organosilicate glass (SiCOH) with two methyl groups to three Si (modelled as Si27C18O45H54), one Cl2 molecule | r2SCAN on r2SCAN+rVV10 geometries (remark: not checked against measurements; the glass is a bond-switching model; for the intact gas, which may also react with the glass; in some cells a lower path may be missing, or the top is approximate, as no saddle converged, or what the saddle joins is unconfirmed) | permeation energy barrier ΔE_perm (top of the easiest pathway through the glass, with the free gas as zero), median value for 5 cells 0.71 eV | overall diffusion barrier along the optimal minimum-energy path (MEP) through the glass, referenced to the lowest-energy site (5-cell median) 0.85 eV
phosphosilicate glass with one P to eight Si (modelled as Si32P4O74), one CH4 molecule, at one cell's bottleneck, centred 2.82 Å from the nearest atom of the undisturbed glass, closest contact H to O 2.44 Å | PBE0-D3(BJ) on r2SCAN+rVV10 geometries (remark: not checked against measurements; the glass is a bond-switching model; bonds of the glass change; the gas only turns or shifts at the saddle; counted from a lower form of the glass; one of the path's saddles is unconfirmed, so the barrier may be too low) | activation energy of permeability (peak of the lowest-barrier path across the glass, gas-phase reference) 1.31 eV | energy barrier for diffusion along the easiest path through the glass (highest point minus lowest-energy site) 1.59 eV
glassy SiO2, one Xe atom, at one supercell's bottleneck, ringed by 9 Si and 9 O atoms and centred 2.21 Å from the nearest atom of the empty host, with a closest Xe–O contact of 2.81 Å | PBE0-D3(BJ) on r2SCAN+rVV10 geometries (remark: not checked against measurements; a learned potential made the glass) | activation energy of permeability (peak of the lowest-barrier path across the glass, gas-phase reference) 2.31 eV | energy barrier for diffusion along the easiest path through the glass (highest point minus lowest-energy site) 2.80 eV
Si28B6P4O75 model of BPSG with three B and two P for every 14 Si, one NH3 molecule, at the bottleneck of one simulation cell, in a ring of 8 Si, 1 B, 2 P and 11 O atoms, centered 2.25 Å from the nearest atom of the unperturbed glass, shortest contact H–O 2.10 Å | PBE0-D3(BJ) on r2SCAN+rVV10 geometries (remark: not checked against measurements; the glass is a bond-switching model; the barrier is only a lower bound for its path; a lower path may be missing) | activation energy of permeability (peak of the lowest-barrier path across the glass, gas-phase reference) 0.16 eV | energy barrier for diffusion along the easiest path through the glass (highest point minus lowest-energy site) 1.67 eV
amorphous carbon-doped silicon oxide (SiCOH) with a methyl/Si molar ratio of unity (represented by Si22C22O33H66), one Ne atom | r2SCAN on r2SCAN+rVV10 geometries (remark: not checked against measurements; the glass is a bond-switching model; in some cells the gas only turns or shifts at the saddle, or what the saddle joins is unconfirmed, or the barrier is only a lower bound for its path, or one of the path's saddles is unconfirmed, so the barrier may be too low) | permeation energy barrier ΔE_perm (top of the easiest pathway through the glass, with the free gas as zero), median value for 5 cells 0.21 eV | overall diffusion barrier along the optimal minimum-energy path (MEP) through the glass, referenced to the lowest-energy site (5-cell median) 0.26 eV
amorphous Si4O5N2, one CH4 molecule, at one cell's bottleneck, in a ring of 8 Si, 3 N and 5 O atoms, centred 1.9 Å from the nearest atom of the undisturbed glass, closest contact H to O 2.10 Å | rev-vdW-DF2 on r2SCAN+rVV10 geometries (remark: not checked against measurements; a learned potential made the glass) | activation energy of permeability (peak of the lowest-barrier path across the glass, gas-phase reference) 1.69 eV | energy barrier for diffusion along the easiest path through the glass (highest point minus lowest-energy site) 1.68 eV
amorphous SiBCN containing 8 atomic percent hydrogen (modeled as Si28B24N54C8H10), one CH4 molecule, at one cell's bottleneck, in a ring of 5 Si, 3 B, 2 C and 6 N atoms, centred 1.58 Å from the nearest atom of the undisturbed glass, closest contact H to B 1.81 Å | r2SCAN on r2SCAN+rVV10 geometries (remark: not checked against measurements; the glass is a bond-switching model; for the intact gas, which may also react with the glass) | activation energy of permeability (peak of the lowest-barrier path across the glass, gas-phase reference) 1.99 eV | energy barrier for diffusion along the easiest path through the glass (highest point minus lowest-energy site) 2.13 eV
glassy Al2O3, one Ne atom, at one supercell's bottleneck, ringed by 4 Al and 4 O atoms and centred 1.62 Å from the nearest atom of the empty host, with a closest Ne–O contact of 2.19 Å | r2SCAN on r2SCAN+rVV10 geometries (remark: not checked against measurements; a learned potential made the glass; bonds of the glass change) | activation energy of permeability (peak of the lowest-barrier path across the glass, gas-phase reference) 2.96 eV | energy barrier for diffusion along the easiest path through the glass (highest point minus lowest-energy site) 2.60 eV
amorphous SiOCN containing 11 atomic percent hydrogen (modeled as Si40O40N18C10H14), one triplet O2 molecule, bottleneck of a single cell, ring of 7 Si + 2 N + 5 O, center 1.73 Å from nearest unperturbed host atom, min. contact O–O 2.37 Å | rev-vdW-DF2 on r2SCAN+rVV10 geometries (remark: not checked against measurements; the glass is a bond-switching model; the search can miss sites where the gas takes an electron or reacts) | activation energy of permeability (peak of the lowest-barrier path across the glass, gas-phase reference) 1.73 eV | energy barrier for diffusion along the easiest path through the glass (highest point minus lowest-energy site) 2.00 eV
amorphous SiO2 with one OH group to six Si (modelled as Si36O75H6), one CH4 molecule | rev-vdW-DF2 on r2SCAN+rVV10 geometries (remark: not checked against measurements; the glass is a bond-switching model; in some cells counted from a lower form of the glass, or a lower path may be missing) | permeation energy barrier ΔE_perm (top of the easiest pathway through the glass, with the free gas as zero), median value for 5 cells 0.90 eV | overall diffusion barrier along the optimal minimum-energy path (MEP) through the glass, referenced to the lowest-energy site (5-cell median) 1.24 eV
hydrogenated amorphous silicon carbonitride (SiCN:H) with 21% H (modelled as Si46N32C26H28), one NO molecule, at one cell's bottleneck, in a ring of 11 Si, 7 C and 4 N atoms, centred 1.89 Å from the nearest atom of the undisturbed glass, closest contact O to H 2.05 Å | rev-vdW-DF2 on r2SCAN+rVV10 geometries (remark: not checked against measurements; the glass is a bond-switching model; the search can miss sites where the gas takes an electron or reacts; for the intact gas, which may also react with the glass) | activation energy of permeability (peak of the lowest-barrier path across the glass, gas-phase reference) 0.35 eV | energy barrier for diffusion along the easiest path through the glass (highest point minus lowest-energy site) 0.70 eV
a-SiC:H with 42 at.% H (modeled as Si40C44H60), one Ar atom, at the bottleneck of one cell, in a ring of 12 Si and 12 C atoms, centered 1.4 Å from the nearest atom of the unperturbed glass, shortest contact Ar–H 2.23 Å | rev-vdW-DF2 on r2SCAN+rVV10 geometries (remark: not checked against measurements; the glass is a bond-switching model) | activation energy of permeability (peak of the lowest-barrier path across the glass, gas-phase reference) 2.43 eV | energy barrier for diffusion along the easiest path through the glass (highest point minus lowest-energy site) 2.00 eV
hydrogenated amorphous silicon (a-Si:H) containing 10% hydrogen (H12Si108 supercell), one HF molecule, at the bottleneck of one cell, 16-membered Si ring, centered 1.39 Å from the nearest atom of the unperturbed glass, shortest contact H–H 1.22 Å | r2SCAN+rVV10 (remark: not checked against measurements; a learned potential made the glass; for the intact gas, which may also react with the glass) | activation energy of permeability (peak of the lowest-barrier path across the glass, gas-phase reference) 0.72 eV | energy barrier for diffusion along the easiest path through the glass (highest point minus lowest-energy site) 1.04 eV | zero-point energy correction to the permeation barrier 0.05 eV